| Formula | Symmetry | Functional | Minimum vertical QP gap in eigenvalue-only self-consistent GW with fixed W (evGW0) [eV] | lab value |
|---|---|---|---|---|
| zavaritskite (BiOF) | P4/nmm | evGW0 from PBE | 4.90 | band gap = 3.6 eV (matlockite (PbFCl) type) |